Calculated properties

According to TPSS, the strontium nickel ruthenium germanide SrNiRuGe2 [I-4m2] has a density of states within about 0.4 eV of the Fermi energy of 0.436 states/eV per atom.
According to PET-OMat-S (machine-learned potential), Ba2CPNIBr [Cm] ((1+1) SL) has a cell volume per atom of 34.3 A^3/atom.